8-layer stack of BN in Ab Bc Ca Ab Bc Ca Ab Bc stacking, sites lettered from the bottom, anions in capitals; optB86b-vdW (remark: not checked against measurements); vertical distance between the adjacent surface atomic planes of layers 7 and 8, counted from the bottom: 3.258 Å